First-principles data

crystal & space group & theory & result \\
\hline
orthorhombic Sn1 Sr1 & Cmcm, no. 63 & DFT (PBEsol) & logarithmic mean energy of the phonons that couple 10.1 meV; product of λ and the phonons' mean square energy 36 meV² \\
rhombohedral Al1 Ca2 Ir1 & R3m, no. 160 & DFT (PBEsol) & logarithmic mean energy of the phonons that couple 6.0 meV; London penetration depth without defects 67 nm; coherence length without defects 1204 nm; product of λ and the phonons' mean square energy 80 meV² \\
hexagonal Hg1 Sn7 & P6/mmm, no. 191 & DFT (PBEsol) & logarithmic mean energy of the phonons that couple 7.1 meV; London penetration depth without defects 32 nm; coherence length without defects 246 nm; spread of the superconducting gap over the Fermi surface 52 %; product of λ and the phonons' mean square energy 73 meV² \\
rhombohedral Mg6 Sc1 & R-3m, no. 166 & DFT (PBEsol) & logarithmic mean energy of the phonons that couple 13.6 meV; product of λ and the phonons' mean square energy 124 meV² \\